First-principles data

MS-PBEl run on full-Heusler Fe2TiGe (Fm-3m, cubic) finished: ΔHf = -0.55 eV/atom
DFT (r2SCAN) run on Pt2SeS (Fmmm, orthorhombic), ε_[100] = -2.25%, uniaxial finished: strain-induced change in total energy = 4.572 meV/atom, longitudinal stress in uniaxial tension (+) or compression (−) = -3.219 GPa
DFT (r2SCAN) run on InHOSe (P2_1/m, monoclinic) finished: crystal density = 5.092 g/cm^3, mean nearest-neighbour (NN) spacing = 1.645 Å, lattice constant a = 6.059 Å, lattice constant b = 3.798 Å, length of lattice vector c = 6.387 Å, β (conventional cell) = 110.7 degrees
DFT (r2SCAN) run on GaAlLa2O6 (R-3, rhombohedral) finished: minimum optical phonon frequency ω_min at the Γ point (imaginary modes negative) = 40.59 1/cm
DFT (PBEsol) run on CdZr5 (P4/mmm, tetragonal) finished: V/N = 21.8 Å^3/atom
PET-OMat-S (machine-learned potential) run on NiAs-type AlP (P63/mmc) finished: V/N = 16.2 Å^3/atom
DFT (r2SCAN) run on PdRh2Zr (P4/mmm, tetragonal), in the TiRh2Pd lattice finished: mean nearest-neighbour (NN) spacing = 2.703 Å, mean bond length between the Zr site and its 12 nearest neighbours = 2.717 Å
hybrid DFT (HSE06) run on TiBaAs2S8 (P-3, trigonal) finished: ΔHf = -0.73 eV/atom
hybrid DFT (HSE06) run on PbCd2SeTe2 (P3m1) (remark: doubtful: it includes the strain energy of another functional's geometry) finished: ΔHf = -0.47 eV/atom
DFT (r2SCAN) run on AlWS4 (Cmmm, orthorhombic) finished: minimum optical phonon frequency ω_min at the Γ point (imaginary modes negative) = -157.2 1/cm
hybrid DFT (HSE06) run on PtHf3S3Se5 (P3m1, trigonal) finished: theoretical lowest direct bandgap = 1.681 eV
SevenNet-0 (machine-learned potential) run on MoNbHf (Imma, orthorhombic) finished: modulus of rigidity (Hill average) = 25.96 GPa, Hill-averaged Young's modulus = 74.14 GPa, Poisson's ratio from the Hill-averaged bulk and shear moduli = 0.428, longitudinal sound velocity vl (polycrystalline) = 4.427 km/s, transverse elastic wave velocity in the polycrystal = 1.570 km/s, θD from elastic constants = 198.0 K
DFT-LDA run on CdAg2GeSe2Te2 (C2, monoclinic), ε_[010] = +1%, uniaxial finished: minimum optical phonon frequency ω_min at the Γ point (imaginary modes negative) = 29.33 1/cm
HSE03 run on CuSiNS (P63mc) finished: theoretical band gap = 0.00 eV
DFT (PBEsol) run on RbSr2O6At (R-3) finished: ΔHf = -1.69 eV/atom
hybrid DFT (HSE06) run on Ca2C4N4SeS3 (P1) finished: V/N = 18.2 Å^3/atom
r2SCAN-L run on HfCu2Rb2S4 (C222, orthorhombic), uniaxial [001] strain of +3%, laterally clamped finished: theoretical lowest direct bandgap = 2.390 eV
SevenNet-0 (machine-learned potential) run on In3Ga2As2Bi3 (R3m, rhombohedral) finished: V/N = 33.0 Å^3/atom
r2SCAN+rVV10 run on YCoIn5 (P4/mmm) finished: V/N = 21.7 Å^3/atom
DFT (r2SCAN) run on Hf2ZrTi3N6 (C2/m) (remark: without LO-TO splitting) finished: highest Γ-point phonon frequency = 551 1/cm
rev-vdW-DF2 run on VW2 (I4/mmm), +4.5% shear strain between [001] and [110] finished: theoretical band gap = 0.00 eV
r2SCAN+SOC run on Ta2TiC2 (Immm, orthorhombic) finished: V/N = 12.7 Å^3/atom
PET-OMat-S (machine-learned potential) run on Bi4Mg4Rb2KCs (I4mm, tetragonal) finished: bulk elastic modulus = 16 GPa
DFT (PBEsol) run on ScRbSe2 (R-3m, rhombohedral) finished: low-frequency dielectric constant = 15.2